First-principles data

rev-vdW-DF2 gives HfBr4 [C2/c] (remark: has imaginary modes) a shortest Br-Hf interatomic distance of 2.472 angstrom.